Calculated properties

TlGeGaF6 [#143] by WC (remark: doubtful) → orientationally averaged effective hole mass (harmonic average) 4.899 mₑ
Al2GaAs3 [#20] by mTASK → orientationally averaged effective hole mass (harmonic average) 0.259 mₑ
ordered Ti4FeZn0.5Cd0.5 [#139], [001] axis strained uniaxially by +0.75% by vdW-DF-cx → DOS within ~0.4 eV of E_F 0.835 states/eV per atom
GaNaAs [#12], under biaxial strain of -3% in the (001) plane, other dimensions fixed by B3LYP → wavenumber of the lowest-lying optical phonon at the Brillouin zone centre (negative if imaginary) 81.50 1/cm
SnSi2 [#141], -0.75% isotropic strain within the (001) plane by HSE06 → computed E_g (direct) 0.660 eV
chalcopyrite SnZnSb2, [110] axis strained uniaxially by -1% by SOGGA → strain energy 0.594 meV atom⁻¹, uniaxial stress σ (positive in tension) -0.640 GPa
CdScY [#107] by r2SCAN → density ρ 5.274 g/cm^3, average nearest-neighbor distance ⟨d_NN⟩ 3.111 Å, a-axis lattice constant 3.520 Å, c-axis lattice parameter 12.52 Å, ⟨d⟩ from the Cd site to its 12 NNs 3.273 Å
CaB2HfO6 [#167], -3.6% isotropic strain within the (0001) plane by PBEsol → wavenumber of the lowest-lying optical phonon at the Brillouin zone centre (negative if imaginary) 38.58 1/cm, direction-averaged optical dielectric constant 3.430, directionally averaged long-wavelength refractive index 1.852, double refraction (n_e − n_o) -0.090
PSe2 [#5] by rVV10 (remark: without LO-TO splitting) → top zone-centre optical mode 362 1/cm
Zn4Cd2MgO7 [#8], +1% isotropic strain within the (001) plane by r2SCAN (remark: without LO-TO splitting) → top zone-centre optical mode 559 1/cm
Sc6N3S2O [#12] by MACE-MPA-0 (machine-learned potential) → VRH shear modulus G 97.73 GPa, VRH Young's modulus 238.5 GPa, highest Γ-point phonon frequency of the simulation cell 458.8 1/cm, ΔE_mix vs. R-3m Sc2NO and R-3m Sc2NS 72.31 meV atom⁻¹, isotropic Poisson ratio (VRH) 0.220, longitudinal sound speed in the polycrystalline material 8.142 km s⁻¹
In2TeMoO8 [Cmmm] by MACE-MPA-0 (machine-learned potential) → wavenumber of the lowest-lying optical phonon at the Brillouin zone centre (negative if imaginary) 106.7 1/cm
Mg2TaTi [#123] by PBEsol+DMFT → computed bandgap energy 0.00 eV
AlY3 [#221] by LDA → atomic volume 25.2 Å³ per atom
MgCd2WO6 [R3], at 5 GPa by PBEsol (remark: without LO-TO splitting) → top zone-centre optical mode 825 1/cm
modified spinel Zn2SiO4 by r2SCAN (remark: without LO-TO splitting) → top zone-centre optical mode 916 1/cm
Zr4CN3 [P-3m1] by PBEsol → atomic volume 12.0 Å³ per atom
MgS2 [#205], -1% isotropic strain within the (001) plane by G0W0+BSE → exciton binding energy (lowest direct state) 0.574 eV, lowest optically allowed excitonic transition energy 3.970 eV, refractive index at λ = 589 nm from the Bethe–Salpeter equation 2.334
AlPdTiLi [#216] by AM05 → E_f -0.56 eV atom⁻¹
ordered Mg0.5Zn0.5O [#59], +1% isotropic strain within the (100) plane by PET-MAD-S 1.6 (machine-learned potential) → atomic volume 9.7 Å³ per atom
Ba4PbO5 [I4] by TM → orientationally averaged effective hole mass (harmonic average) 1.268 mₑ
ordered Cs0.5K2.5Bi [#156] by r2SCAN → atomic volume 47.5 Å³ per atom
B2PAs [#122], [110] axis strained uniaxially by -4.5% by HSE06 → computed E_g (direct) 1.494 eV
Al2Ga2N3As [#156], under 5 GPa pressure by WC → DOS within ~0.2 eV of E_F 0.133 states/eV per atom
GaIn2YN4 [#111] by PBEsol → atomic volume 14.9 Å³ per atom
MgSr5SeS5 [#8] by r2SCAN → atomic volume 26.5 Å³ per atom
ordered SnSe0.2Te0.8 [#166], with the lattice vectors of Pb5SeTe4 by HSE06 → computed bandgap energy 0.36 eV
orthorhombic PbCsBr3 [#62], [001] axis strained uniaxially by +0.8% by vdW-DF3-opt2 → computed E_g (direct) 2.861 eV
Cd2SiTe4 [#121], with the lattice vectors of Mg2SiTe4 by GAM → computed bandgap energy 1.26 eV
ordered Y3Al0.5Ga0.5N [#225] by HSE06 → E_f -1.07 eV atom⁻¹
Pb4GeS3Se2 [#107] by optB88-vdW → atomic volume 28.4 Å³ per atom
GePbSi3C4Sn [P1] by PET-OMAD-S (machine-learned potential) → speed of sound (shear waves, polycrystal) 3.821 km s⁻¹, Debye characteristic temperature from elastic data 517.2 K